Formula & Symmetry & Functional & Result \\
\hline
Ba2CuHg & Fm-3m & DFT-r2SCAN & density 6.67 g/cm³; energy above competing phases 122 meV/atom; cohesive energy 2.31 eV/atom; states at Fermi level 1.01 per eV per atom \\
CaSi2H4I2 & C2/m, #12 & r2SCAN+rVV10 & density 3.05 g/cm³; energy above competing phases 39 meV/atom; cohesive energy 3.25 eV/atom \\
ScCuGe & P63mc & DFT-r2SCAN & density 6.15 g/cm³; cohesive energy 4.64 eV/atom; states at Fermi level 0.12 per eV per atom \\
LuSCl & Pbcn, #60 & r2SCAN+rVV10 & density 4.61 g/cm³; cohesive energy 5.43 eV/atom \\